Computed values

Q: What does r2SCAN+rVV10//rev-vdW-DF2 give for the reaction CH3C(C)CH* → CH3CC* + CH* on Si-terminated TaSi2(10-12) (remark: the same calculation in rev-vdW-DF2 missed its lab check)?
A: The activation energy (Ea) relative to the adsorbed reactant state is 1.70 eV.

Task: estimate the RPBE//rev-vdW-DF2 result for CH3N(CH2)NH2* → CH3N(CH)NH2* + H* on Rh(111).
Answer: activation energy (Ea) relative to the adsorbed reactant state 0.72 eV

Q: What does optB88-vdW//rev-vdW-DF2 give for the elementary step CH3CH(CH2)NCHCNC* → CH3C(CH2)NCHCNC* + H* on the Ni-terminated (100) surface of δ-Ni2Si (axes b < a < c) (remark: the same calculation in rev-vdW-DF2 missed its lab check)?
A: The activation energy (Ea) relative to the adsorbed reactant state is 0.90 eV.

Q: What does RPBE//rev-vdW-DF2 give for HCN* → CN* + H* on Co/Si-terminated CoSi2(110)?
A: The activation energy (Ea) relative to the adsorbed reactant state is 0.96 eV and the transition-state energy referenced to the vapour-phase reactant is 0.18 eV.

Task: estimate the optB88-vdW//rev-vdW-DF2 result for the reaction AlClI2* → AlI2* + Cl* on Al/Ir-terminated IrAl(110) (remark: the same calculation in rev-vdW-DF2 missed its lab check; further bonds break past the saddle; the top lies below the separated reactants or products).
Answer: activation energy (Ea) relative to the adsorbed reactant state 0.78 eV and transition-state energy referenced to the vapour-phase reactant -2.35 eV

Q: What does RPBE//rev-vdW-DF2 give for C2(ads) → 2 C(ads) on RuAl(100) (Al termination)?
A: The activation energy (Ea) relative to the adsorbed reactant state is 2.50 eV.

Q: What does optB88-vdW//rev-vdW-DF2 give for H loss from BH2N(C(CH3)(NCH3))(CH3)* to give BHN(C(CH3)(NCH3))(CH3)* + H* on the Ru(10-15) facet (remark: the same calculation in rev-vdW-DF2 missed its lab check)?
A: The activation energy (Ea) relative to the adsorbed reactant state is 0.18 eV and the transition-state energy referenced to the vapour-phase reactant is -3.24 eV.

Q: What does RPBE//rev-vdW-DF2 give for the reaction Al(CH3CH(CH2)CH3)3* → Al(CH3CH(CH2)CH3)2* + CH3CH(CH2)CH3* on Al-terminated θ-CuAl2(001) precovered with 1.6 acac per nm² (1.83 nm² cell, acac: acetylacetonate) (remark: only an estimate, as no saddle converged; the reactant is unbound in this method, so this means little)?
A: The activation energy (Ea) relative to the adsorbed reactant state is 0.07 eV.

Task: estimate the optB88-vdW//rev-vdW-DF2 result for C2(ads) → 2 C(ads) on NiSi2(111) (Si termination) (remark: the same calculation in rev-vdW-DF2 missed its lab check; the surface itself rearranges; a much lower path may exist).
Answer: activation energy (Ea) relative to the adsorbed reactant state 2.68 eV

Q: What does optB88-vdW//rev-vdW-DF2 give for CHOH* → COH* + H* on Al/Ni-terminated NiAl(110) (remark: the same calculation in rev-vdW-DF2 missed its lab check)?
A: The activation energy (Ea) relative to the adsorbed reactant state is 0.90 eV.

Task: estimate the r2SCAN+rVV10//rev-vdW-DF2 result for the decomposition of surface-bound Ti(CH3)Cl2 to surface-bound TiCl2 and CH3 on aluminum-terminated Al3Ti(110) (remark: the same calculation in rev-vdW-DF2 missed its lab check; may include the slab's own magnetism).
Answer: activation energy (Ea) relative to the adsorbed reactant state 0.56 eV

Task: estimate the rev-vdW-DF2 result for Mo(CH2CHCH)* → Mo* + CH2CHCH* on the Mo(110) surface (remark: this method missed its lab check).
Answer: activation energy (Ea) relative to the adsorbed reactant state 0.36 eV